| Formula | System | Theory | Remark | (+2/+1) charge transition level above the VBM of 4H-SiC [eV] |
|---|---|---|---|---|
| a Si dangling bond (backed by three C) with N in place of the Si near the interface of SiO2 on the polar faces of 4H-SiC (model 3) | 0.7 Å into the 4H-SiC from interface 1, the Si face, (0001), of 4H-SiC against SiO2 | TASK | one site in one model; one charge is only metastable; the defect moves or rebonds away from this site; the same calculation in HSE06 missed its lab check | -0.57 |